Computed values

Task: estimate the PET-MAD-S 1.6 (machine-learned potential) result for ZnNbF6 (zinc niobium fluoride) (Fm-3m, No. 225).
Answer: volume 15.9 Å³ per atom

Q: What does DFT-LDA give for intermetallic Mn3Co3Ni2 (Immm, No. 71) (+3% biaxial strain in the (100) plane)?
A: The density of states within about 0.2 eV of the Fermi level is 1.339 states/eV per atom, the spin polarisation near the Fermi level is 19.18 % and the largest spin moment on one atom is 2.560 μB.

Q: What does WC give for Ti3NbC2N2 (R-3m)?
A: The density of states within about 0.2 eV of the Fermi level is 0.376 states/eV per atom.

Q: What does BEEF-vdW give for intermetallic CrPt2Cd (P4/mmm, No. 123) (on the lattice of CrPt2Ag)?
A: The density of states within about 0.4 eV of the Fermi level is 0.723 states/eV per atom and the largest spin moment on one atom is 2.412 μB.

Task: estimate the r2SCAN meta-GGA result for CsGaCdCl6 (cesium gallium cadmium chloride) (P312, No. 149).
Answer: formation energy -1.54 eV per atom

Q: What does DFT (PBEsol) give for Pb4Cd2Se3Te3 (Cm)?
A: The volume is 28.7 Å³ per atom.

Task: estimate the r2SCAN meta-GGA result for Cr2ZnGa (I4/mmm) (remark: doubtful).
Answer: density of states within about 0.4 eV of the Fermi level 0.484 states/eV per atom and largest spin moment on one atom 2.772 μB

Task: estimate the r2SCAN meta-GGA result for Cr1 O10 Si4 Sr1 (P4/ncc, No. 130).
Answer: shear modulus (Hill average) 38.42 GPa, Young's modulus (Hill average) 102.1 GPa, elastic constant C11 205.8 GPa, elastic constant C12 93.57 GPa, elastic constant C13 62.75 GPa and elastic constant C33 108.1 GPa

Task: estimate the r2SCAN meta-GGA result for As3 La4 P1 Pd2 Pt2 (C2, No. 5) (+2% biaxial strain in the (001) plane, other dimensions held).
Answer: mean in-plane stress, positive in tension 5.248 GPa

Task: estimate the PET-OMAD-S (machine-learned potential) result for intermetallic IrSn (Cmcm, No. 63).
Answer: formation energy -0.22 eV per atom

Q: What does DFT (PBEsol) give for intermetallic Rh8Al5Ga3 (P1, No. 1) (P1 order with 58% unlike pairs)?
A: The volume is 13.7 Å³ per atom.

Task: estimate the r2SCAN+rVV10 result for Hf2TaWS8 (hafnium tantalum tungsten sulfide) (P3m1, No. 156).
Answer: density 6.623 g/cm³, mean distance to the nearest neighbour 2.490 Å, lattice constant a 3.473 Å, lattice constant c 23.48 Å and mean distance from the W site to its 6 nearest neighbours 2.456 Å

Q: What does r2SCAN+D3(BJ) give for InAlSb2 (indium aluminum antimonide) (P6_3mc, No. 186) (on the lattice of GaAlSb2)?
A: The mean distance to the nearest neighbour is 2.653 Å and the mean distance from the In site to its 3 nearest neighbours is 2.776 Å.

Task: estimate the r2SCAN meta-GGA result for Fe6AlSi (iron aluminum silicide) (P4/mmm, No. 123).
Answer: magnetic moment 1.81 μB per atom
In the lab, Fe3Al0.5Si0.5 (alloy) shows a saturation moment per atom of 1.38 μB (10 K, spontaneous magnetisation, vibrating sample magnetometer).

Task: estimate the vdW-DF result for In2Ti2O7 (indium titanium oxide) (C2/m, No. 12).
Answer: electron effective mass 0.85 electron masses

Q: What does vdW-DF3-opt1 give for Pb2Cd3SnSe6 (lead cadmium tin selenide) (P3m1, No. 156) (remark: doubtful: it includes the strain energy of another functional's geometry)?
A: The formation energy is -0.50 eV per atom.

Q: What does MACE-MPA-0 (machine-learned potential) give for CoPdNiSi6 (cobalt palladium nickel silicide) (P3m1, No. 156)?
A: The volume is 14.2 Å³ per atom.

Task: estimate the MACE-MPA-0 (machine-learned potential) result for intermetallic Ti8Cr (I4/mmm, No. 139).
Answer: volume 16.4 Å³ per atom

Q: What does MACE-MPA-0 (machine-learned potential) give for intermetallic TiTaWCo (F-43m, No. 216)?
A: The bulk modulus is 216 GPa.

Q: What does r2SCAN+D3(BJ) give for VTiNbS6 (vanadium titanium niobium sulfide) (R3, No. 146) (on the lattice of VHfNbS6)?
A: The magnetic moment is 0.22 μB per atom.

Q: What does DFT-LDA give for MgCd2HgS4 (magnesium cadmium mercury sulfide) (I-42m, No. 121) (+0.8% uniaxial strain along [100])?
A: The calculated smallest direct gap is 0.961 eV.

Q: What does DFT (PBEsol) give for Zr3TiSe8 (zirconium titanium selenide) (P-43m, No. 215) (remark: doubtful: the gap is so narrow that the bands may be inverted)?
A: The hole mass (harmonic mean over directions) is 0.277 m_e.

Task: estimate the PBEsol+SOC result for Ag1 F1 Pb1 Te1 (P4/nmm, No. 129) (remark: doubtful).
Answer: hole mass (harmonic mean over directions) 0.748 m_e

Q: What does HISS give for As1 Pd2 Rh2 Sb1 (P4mm, No. 99)?
A: The density of states within about 0.2 eV of the Fermi level is 0.114 states/eV per atom.